First-principles data

| Compound | Space group | Functional | Result |
|---|---|---|---|
| AuAgHF6 | P1 | HSE06 | calculated direct band gap 2.70 eV; calculated band-gap energy (incl. SOC) 2.53 eV |
| CsMn3O6 | C2/m | HSE06 | calculated direct band gap 2.27 eV |